Calculated properties

RbLi2YCl6 (space group R-3, #148), external pressure of 6 GPa | HSE06+BSE | Eb^exc of the direct-exciton ground state 1.587 eV | lowest dipole-allowed exciton energy 5.349 eV | refractive index at 589 nm including excitonic effects 1.846
L12 Pt3Ag, uniaxial strain ∥ [001]: -0.8% | WC | Fermi velocity averaged over the Fermi surface 4.218 10⁵ m/s